Calculated properties

SCAN predicts that wurtzite zinc(II) sulfide (P6₃mc) (biaxial ε_∥ = -1%, (0001) plane) has an E(ε) − E(0) of 2.485 meV atom⁻¹ and a half-trace of the in-plane stress tensor (compression negative) of -1.734 GPa.
GGA-PBEsol gives Ge₂SiN₄ (Cc) (biaxial ε_∥ = -1.5%, (001) plane) (remark: doubtful) an E(ε) − E(0) of 7.145 meV atom⁻¹.
PET-OMat-S (machine-learned potential) gives a 2D sheet of PtZrS₂Se₂ (both in-plane lattice constants changed by +1.5%) an E(ε) − E(0) of 3.748 meV atom⁻¹ and a mean in-plane 2D stress (positive = tensile) of 1.030 N/m.
GFN1-xTB (tight binding) gives w-indium(III) nitride (biaxial ε_∥ = +3%, (0001) plane) an E(ε) − E(0) of 12.43 meV atom⁻¹ and a half-trace of the in-plane stress tensor (compression negative) of 3.693 GPa.
MACE-MPA-0 (machine-learned potential) predicts that 4H-SiC (P63mc) (-0.5% biaxial strain in the (10-10) plane) has an E(ε) − E(0) of 0.869 meV atom⁻¹ and a half-trace of the in-plane stress tensor (compression negative) of -2.654 GPa.
GGA-PBEsol predicts that AlIn₆PAs₆ (Cm) (biaxial ε_∥ = -1%, (010) plane) has an E(ε) − E(0) of 1.788 meV atom⁻¹ and a half-trace of the in-plane stress tensor (compression negative) of -1.091 GPa.
GGA-PBEsol predicts that strontium tin oxide (R3̄) (-1% uniaxial strain parallel to [0001]) has an E(ε) − E(0) of 0.605 meV atom⁻¹ and an axial stress under uniaxial loading (tensile positive) of -1.184 GPa.
MACE-MPA-0 (machine-learned potential) predicts that TiRuO3 (R3c) (+2% uniaxial strain along [0001]) has an E(ε) − E(0) of 1.891 meV atom⁻¹ and an axial stress under uniaxial loading (tensile positive) of 2.904 GPa.
r²SCAN gives PtRbCsI₆ (F4̄3m) (biaxial ε_∥ = -1.6%, (111) plane) an E(ε) − E(0) of 1.867 meV atom⁻¹ and a half-trace of the in-plane stress tensor (compression negative) of -0.448 GPa.
GGA-PBE gives a 2D sheet of ordered Ge₀.₅Sn₀.₅Se₂ (both in-plane lattice constants changed by +2.4%) an E(ε) − E(0) of 11.15 meV atom⁻¹ and a mean in-plane 2D stress (positive = tensile) of 1.751 N/m.
GGA-PBEsol gives a 2D sheet of ordered WTe₁.₅S₀.₅ (both in-plane lattice constants changed by -1.5%) an E(ε) − E(0) of 6.471 meV atom⁻¹ and a mean in-plane 2D stress (positive = tensile) of -2.021 N/m.
SevenNet-0 (machine-learned potential) gives ordered Y₃Sc₀.₅In₀.₅N₄ (C2/m) (+1.5% uniaxial strain parallel to [100]) an E(ε) − E(0) of 2.339 meV atom⁻¹ and an axial stress under uniaxial loading (tensile positive) of 3.543 GPa.
PET-OMAD-S+D3(BJ) (machine-learned potential) predicts that YScO3 (P2/m) (+1% biaxial strain in the (001) plane, other dimensions held) has an E(ε) − E(0) of 2.438 meV atom⁻¹ and a half-trace of the in-plane stress tensor (compression negative) of 3.225 GPa.
MACE-MPA-0+D3(BJ) (machine-learned potential) gives InSc₄Y₂N₇ (I4mm) (+2.25% shear deformation between [100] and [001]) an E(ε) − E(0) of 2.746 meV atom⁻¹ and a shear stress component of 3.127 GPa.
PET-MAD-S 1.6 (machine-learned potential) predicts that In₆HgAg (P6̄m2) (biaxial ε_∥ = -1%, (0001) plane) (remark: doubtful: it relaxed to a cell whose proportions differ from the given one's by over 8%) has an E(ε) − E(0) of 0.643 meV atom⁻¹ and a half-trace of the in-plane stress tensor (compression negative) of -0.471 GPa.
PET-OMAD-S (machine-learned potential) predicts that a 2D sheet of Mo₃SSe₃Te₂ (both in-plane lattice constants changed by +1%) has an E(ε) − E(0) of 2.349 meV atom⁻¹ and a mean in-plane 2D stress (positive = tensile) of 1.189 N/m.
PET-MAD-S 1.6 (machine-learned potential) predicts that w-boron nitride (P6₃mc) (biaxial ε_∥ = +3%, (0001) plane) has an E(ε) − E(0) of 31.76 meV atom⁻¹ and a half-trace of the in-plane stress tensor (compression negative) of 27.02 GPa.
rigid-ion Morse (force field) predicts that ordered MgGe₀.₅Si₀.₅O₃ (R3) (+1% biaxial strain parallel to (0001), zero out-of-plane strain) has an E(ε) − E(0) of 3.139 meV atom⁻¹ and a half-trace of the in-plane stress tensor (compression negative) of 5.119 GPa.
GGA-PBEsol predicts that ordered Mg₀.₂Zn₀.₈S (R3m) (-1.2% uniaxial strain parallel to [112̄0]) has an E(ε) − E(0) of 0.843 meV atom⁻¹ and an axial stress under uniaxial loading (tensile positive) of -1.040 GPa.
rigid-ion Morse (force field) gives ordered Mg₀.₅Zn₀.₅O (P3m1) (biaxial ε_∥ = +2.4%, (0001) plane) an E(ε) − E(0) of 4.723 meV atom⁻¹ and a half-trace of the in-plane stress tensor (compression negative) of 1.843 GPa.
MACE-MPA-0 (machine-learned potential) gives zinc-blende gallium(III) nitride (F4̄3m) (biaxial ε_∥ = +1.6%, (001) plane) an E(ε) − E(0) of 3.953 meV atom⁻¹ and a half-trace of the in-plane stress tensor (compression negative) of 3.382 GPa.
PET-OMAD-S (machine-learned potential) predicts that ordered PdSe₀.₅Te₀.₅ (P6̄m2) (biaxial ε_∥ = -1%, (112̄0) plane) has an E(ε) − E(0) of 1.192 meV atom⁻¹ and a half-trace of the in-plane stress tensor (compression negative) of -0.984 GPa.
PET-MAD-S 1.6 (machine-learned potential) gives B2 RuAl (Pm-3m) (-0.5% biaxial strain in the (111) plane) an E(ε) − E(0) of 0.863 meV atom⁻¹ and a half-trace of the in-plane stress tensor (compression negative) of -2.087 GPa.
MACE-MPA-0 (machine-learned potential) predicts that silicon dioxide (P6₂22) (biaxial ε_∥ = -0.8%, (101̄0) plane) has an E(ε) − E(0) of 1.208 meV atom⁻¹ and a half-trace of the in-plane stress tensor (compression negative) of -1.728 GPa.